At the r²SCAN level, monoclinic Cu-Au-Zn compound Cu3AuZn6 in P21/m, monoclinic shows a Cu 3d contribution to N(EF) in states per eV per Cu atom of 0.074, an Au 5d contribution to N(EF) in states per eV per Au atom of 0.061 and a Zn 3d contribution to N(EF) in states per eV per Zn atom of 0.006.
At the r²SCAN level, tetragonal Mg-Hf-Pd compound Mg4HfPd5 in P4/mmm, tetragonal shows a Hf 5d contribution to N(EF) in states per eV per Hf atom of 1.02 and a Pd 4d contribution to N(EF) in states per eV per Pd atom of 0.20.
According to r²SCAN, tetragonal europium nickel arsenide (EuNi2As2) in I4/mmm, tetragonal has a Eu 5d contribution to N(EF) in states per eV per Eu atom of 0.39, a Eu 4f contribution to N(EF) in states per eV per Eu atom of 0.77, a Ni 3d contribution to N(EF) in states per eV per Ni atom of 0.55, an As 4s contribution to N(EF) in states per eV per As atom of 0.033 and an As 4p contribution to N(EF) in states per eV per As atom of 0.24.
According to r²SCAN, monoclinic Ca-In compound Ca13In14 in C2/m, monoclinic has a Ca 3d contribution to N(EF) in states per eV per Ca atom of 0.36, an In 5s contribution to N(EF) in states per eV per In atom of 0.034 and an In 5p contribution to N(EF) in states per eV per In atom of 0.46.
At the r²SCAN level, orthorhombic Mn-Co-Ru compound Mn2CoRu in Imm2, orthorhombic shows a Mn 3d contribution to N(EF) in states per eV per Mn atom of 0.23, a Co 3d contribution to N(EF) in states per eV per Co atom of 0.31 and a Ru 4d contribution to N(EF) in states per eV per Ru atom of 0.67.
According to r2SCAN+rVV10, Sr2ScP2 in Ibam has a Sr 4d contribution to N(EF) in states per eV per Sr atom of 0.27, a Sc 3d contribution to N(EF) in states per eV per Sc atom of 0.70 and a P 3p contribution to N(EF) in states per eV per P atom of 0.026.
At the r²SCAN level, cubic cobalt palladium telluride (Co2PdTe4) in Fd-3m, cubic shows a Co 3d contribution to N(EF) in states per eV per Co atom of 0.38, a Pd 4d contribution to N(EF) in states per eV per Pd atom of 0.26, a Te 5s contribution to N(EF) in states per eV per Te atom of 0.009 and a Te 5p contribution to N(EF) in states per eV per Te atom of 0.29.
According to r²SCAN, tetragonal scandium nickel silicide (ScNi2Si2) in I4/mmm, tetragonal has a Sc 3d contribution to N(EF) in states per eV per Sc atom of 0.87, a Ni 3d contribution to N(EF) in states per eV per Ni atom of 0.78 and a Si 3p contribution to N(EF) in states per eV per Si atom of 0.34.
At the r²SCAN level, La2PdCu in P21/m shows a La 5d contribution to N(EF) in states per eV per La atom of 1.26, a La 4f contribution to N(EF) in states per eV per La atom of 0.12, a Pd 4d contribution to N(EF) in states per eV per Pd atom of 0.14 and a Cu 3d contribution to N(EF) in states per eV per Cu atom of 0.075.
At the r²SCAN level, tetragonal copper zinc silicide (Cu5Zn2Si) in I4/mmm, tetragonal shows a Cu 3d contribution to N(EF) in states per eV per Cu atom of 0.085, a Zn 3d contribution to N(EF) in states per eV per Zn atom of 0.006 and a Si 3p contribution to N(EF) in states per eV per Si atom of 0.49.
According to r²SCAN, MgCrRh14 in P4/mmm has a Cr 3d contribution to N(EF) in states per eV per Cr atom of 0.84 and a Rh 4d contribution to N(EF) in states per eV per Rh atom of 1.05.
At the r²SCAN level, fcc Fe23B6 shows a Fe 3d contribution to N(EF) in states per eV per Fe atom of 0.52 and a B 2p contribution to N(EF) in states per eV per B atom of 0.21.
According to r²SCAN, tetragonal Sr2Pt4Ge3Bi in P-4m2, tetragonal has a Sr 4d contribution to N(EF) in states per eV per Sr atom of 0.37, a Pt 5d contribution to N(EF) in states per eV per Pt atom of 0.32, a Ge 4s contribution to N(EF) in states per eV per Ge atom of 0.063, a Ge 4p contribution to N(EF) in states per eV per Ge atom of 0.49, a Bi 6s contribution to N(EF) in states per eV per Bi atom of 0.061 and a Bi 6p contribution to N(EF) in states per eV per Bi atom of 0.32.
According to r²SCAN, tetragonal Mg-Zr-Co compound MgZr3Co2 in P4/mmm, tetragonal has a Zr 4d contribution to N(EF) in states per eV per Zr atom of 0.74 and a Co 3d contribution to N(EF) in states per eV per Co atom of 0.21.
According to r²SCAN, orthorhombic copper hafnium germanide (Cu2HfGe) in Cmcm, orthorhombic has a Cu 3d contribution to N(EF) in states per eV per Cu atom of 0.079, a Hf 5d contribution to N(EF) in states per eV per Hf atom of 0.77, a Ge 4s contribution to N(EF) in states per eV per Ge atom of 0.011 and a Ge 4p contribution to N(EF) in states per eV per Ge atom of 0.11.
According to r²SCAN, rhombohedral Ir-Pt compound IrPt in R-3m, rhombohedral has an Ir 5d contribution to N(EF) in states per eV per Ir atom of 1.16 and a Pt 5d contribution to N(EF) in states per eV per Pt atom of 1.19.
At the r²SCAN level, AcAmN2 in R-3m shows an Ac 6d contribution to N(EF) in states per eV per Ac atom of 0.25, an Ac 5f contribution to N(EF) in states per eV per Ac atom of 0.051, an Am 6d contribution to N(EF) in states per eV per Am atom of 0.14, an Am 5f contribution to N(EF) in states per eV per Am atom of 1.36 and a N 2p contribution to N(EF) in states per eV per N atom of 0.15.
At the r²SCAN level, LaMg2Pd4Al in R-3m shows a La 5d contribution to N(EF) in states per eV per La atom of 0.93, a La 4f contribution to N(EF) in states per eV per La atom of 0.10, a Pd 4d contribution to N(EF) in states per eV per Pd atom of 0.15 and an Al 3p contribution to N(EF) in states per eV per Al atom of 0.55.
At the r²SCAN level, tetragonal Ca-Pt-Au compound Ca3Pt2Au in P4/mmm, tetragonal shows a Ca 3d contribution to N(EF) in states per eV per Ca atom of 0.27, a Pt 5d contribution to N(EF) in states per eV per Pt atom of 0.082 and an Au 5d contribution to N(EF) in states per eV per Au atom of 0.030.
At the r²SCAN level, tetragonal V-Fe-Rh compound VFe6Rh in P4/mmm, tetragonal shows a V 3d contribution to N(EF) in states per eV per V atom of 0.51, a Fe 3d contribution to N(EF) in states per eV per Fe atom of 0.28 and a Rh 4d contribution to N(EF) in states per eV per Rh atom of 0.27.
According to r²SCAN, rhombohedral Pt-Zn-Ga compound PtZn6Ga12 in R-3, rhombohedral has a Pt 5d contribution to N(EF) in states per eV per Pt atom of 0.22, a Zn 3d contribution to N(EF) in states per eV per Zn atom of 0.015, a Ga 4s contribution to N(EF) in states per eV per Ga atom of 0.090 and a Ga 4p contribution to N(EF) in states per eV per Ga atom of 0.33.
At the r²SCAN level, hexagonal Sr-Ag-Zn compound SrAgZn in P-6m2, hexagonal shows a Sr 4d contribution to N(EF) in states per eV per Sr atom of 0.74, an Ag 4d contribution to N(EF) in states per eV per Ag atom of 0.034 and a Zn 3d contribution to N(EF) in states per eV per Zn atom of 0.004.
According to r²SCAN, monoclinic U-Co-Al compound U2Co6Al19 in C2/m, monoclinic has a U 6d contribution to N(EF) in states per eV per U atom of 0.26, a U 5f contribution to N(EF) in states per eV per U atom of 1.22, a Co 3d contribution to N(EF) in states per eV per Co atom of 0.34 and an Al 3p contribution to N(EF) in states per eV per Al atom of 0.13.
According to r2SCAN+rVV10, monoclinic potassium copper telluride (K4Cu8Te11) in C2/m, monoclinic has a Cu 3d contribution to N(EF) in states per eV per Cu atom of 0.055, a Te 5s contribution to N(EF) in states per eV per Te atom of 0.009 and a Te 5p contribution to N(EF) in states per eV per Te atom of 0.15.